Calculated properties

## wurtzite AlN with Ca on 8.33% of the cation sites and Si on 8.33% of the cation sites, (0001) film at -3% biaxial strain, one quasi-random Al40Ca4Si4N48 cell, single domain
r2SCAN+rVV10 results
remark: not checked against measurements
e33: 0.95 C/m2
e31: -0.66 C/m2
e15: -0.62 C/m2
effective piezoelectric stress coefficient e31,f of a clamped film: -0.94 C/m2

## wurtzite ZnO with Li on 4.17% of the cation sites and Al on 4.17% of the cation sites, stress-free, one quasi-random Zn44Li2Al2O48 cell, single domain
DFT (PBEsol) results
remark: not checked against measurements
e33: 1.22 C/m2
e31: -0.63 C/m2
e15: -0.48 C/m2
effective piezoelectric stress coefficient e31,f of a clamped film: -1.24 C/m2

## wurtzite GaN with 8.33% Zn and 8.33% Sn on the cation sublattice, fully relaxed, single Ga₄₀Zn₄Sn₄N₄₈ SQS, single domain
DFT (PBEsol) results
remark: not checked against measurements
e33: 0.88 C/m2
e31: -0.47 C/m2
e15: -0.32 C/m2
effective piezoelectric stress coefficient e31,f of a clamped film: -0.71 C/m2

## HfO₂ (polar orthorhombic, Pca2_1) with Ce on 12.5% of cation sites, dopants filling adjacent cation planes in turn, the planes perpendicular to the orthorhombic c axis of the polar phase, 0 GPa, relaxed Hf₂₈Ce₄O₆₄ supercell, single domain, 1-axis on the long axis, 3-axis on the polarization vector as defined from cubic fluorite
DFT-LDA results
remark: not checked against measurements
e33: -1.59 C/m2
e31: -1.05 C/m2
e32: -1.45 C/m2
e15: -0.03 C/m2
e24: 0.68 C/m2

## Pca2₁ Hf₀.₅Zr₀.₅O₂ with 9.38% Sr on cation sites, compensated by vacancies on 4.69% of O sites, σ = 0, Zr₁₅Hf₁₄Sr₃O₆₁ SQS (one configuration), monodomain, direction 1 = longest axis, direction 3 = +P defined from the fluorite structure
DFT-LDA results
remark: not checked against measurements
e33: -1.21 C/m2
e31: 0.38 C/m2
e32: -0.93 C/m2
e15: 0.39 C/m2
e24: 0.75 C/m2

## wurtzite Al0.67Sc0.33N with Ga on 16.7% of the cation sites, (0001) film at -2% biaxial strain, one quasi-random Al24Sc16Ga8N48 cell, single domain
r2SCAN meta-GGA results
remark: not checked against measurements
e33: 1.54 C/m2
e31: -0.72 C/m2
e15: -0.39 C/m2
effective piezoelectric stress coefficient e31,f of a clamped film: -1.48 C/m2

## wurtzite AlN with Mg on 25% of the cation sites and Ta on 12.5% of the cation sites, (0001) film at -2% biaxial strain, one quasi-random Al30Mg12Ta6N48 cell, single domain
r2SCAN+rVV10 results
remark: not checked against measurements
e33: 1.50 C/m2
e31: -0.66 C/m2
e15: -0.43 C/m2
effective piezoelectric stress coefficient e31,f of a clamped film: -1.25 C/m2

## wurtzite Zn0.67Mg0.33O with uncompensated vacancies on 4.17% of the O sites, stress-free, one quasi-random Zn32Mg16O46 cell, single domain
DFT-LDA results
remark: not checked against measurements
e33: 1.44 C/m2
e31: -0.60 C/m2
e15: -0.42 C/m2
effective piezoelectric stress coefficient e31,f of a clamped film: -1.41 C/m2

## wurtzite-structure GaN with 6.25% anion-site occupancy by oxygen and 2.08% charge-compensating metal-site vacancies, variable-cell relaxation to zero stress, Ga₄₇N₄₅O₃ supercell, single-domain state
HSE06 hybrid DFT results
remark: not checked against measurements
e33: 0.74 C/m2
e31: -0.45 C/m2
e15: -0.30 C/m2
effective piezoelectric stress coefficient e31,f of a clamped film: -0.63 C/m2

## wurtzite AlN with 33.3% Sc on the cation sublattice, (0001)-oriented film at +1% biaxial strain, single Al₃₂Sc₁₆N₄₈ special quasirandom structure, monodomain
DFT (PBEsol) results
remark: not checked against measurements
e33: 3.13 C/m2
e31: -0.78 C/m2
e15: -0.18 C/m2
effective piezoelectric stress coefficient e31,f of a clamped film: -3.36 C/m2

## wurtzite BeO with 8.33% Zn on the cation sublattice, fully relaxed, single Be₄₄Zn₄O₄₈ SQS, single domain
r2SCAN+rVV10 results
remark: not checked against measurements
e33: 0.41 C/m2
e31: -0.24 C/m2
e15: -0.09 C/m2
effective piezoelectric stress coefficient e31,f of a clamped film: -0.33 C/m2

## wurtzite AlN with 16.7% Ca and 16.7% Sn on the cation sublattice, fully relaxed, single Al₃₂Ca₈Sn₈N₄₈ SQS, single domain
DFT (PBEsol) results
remark: not checked against measurements
e33: 1.43 C/m2
e31: -0.66 C/m2
e15: -0.40 C/m2
effective piezoelectric stress coefficient e31,f of a clamped film: -1.24 C/m2

## wurtzite GaN with La on 41.7% of the cation sites, stress-free, one quasi-random Ga28La20N48 cell, single domain
DFT (PBEsol) results
remark: not checked against measurements
e33: 1.37 C/m2
e31: -0.91 C/m2
e15: -0.70 C/m2
effective piezoelectric stress coefficient e31,f of a clamped film: -1.64 C/m2

## Pca2₁ HfO₂ with 3.12% Mg on cation sites, compensated by vacancies on 1.56% of O sites, one Hf₃₁MgO₆₃ quasi-random supercell as a single-domain (111) film, equibiaxial strain of -2%, Voigt axes set with 1 on the long axis and 3 on the polarization vector counted from the fluorite structure
r2SCAN meta-GGA results
remark: not checked against measurements
e33: -1.42 C/m2
e31: -1.28 C/m2
e32: -1.43 C/m2
e15: -0.20 C/m2
e24: 0.66 C/m2

## Pca2₁ ZrO₂ with 3.12% Zn on cation sites, compensated by vacancies on 1.56% of O sites, one Zr₃₁ZnO₆₃ quasi-random supercell as a single-domain (001) film, equibiaxial strain of 0%, Voigt axes set with 1 on the long axis and 3 on the polarization vector counted from the fluorite structure
r2SCAN+rVV10 results
remark: not checked against measurements
e33: -1.51 C/m2
e31: -1.61 C/m2
e32: -1.93 C/m2
e15: -0.22 C/m2
e24: 0.68 C/m2

## HfO₂:(Gd,Nb) in the polar Pca2₁ phase, on 6.25% and 6.25% of cation sites respectively, σ = 0, Hf₂₈Gd₂Nb₂O₆₄ SQS (one configuration), monodomain, direction 1 = longest axis, direction 3 = +P defined from the fluorite structure
r2SCAN meta-GGA results
remark: not checked against measurements
e33: -1.39 C/m2
e31: -2.08 C/m2
e32: -1.58 C/m2
e15: -0.32 C/m2
e24: 0.70 C/m2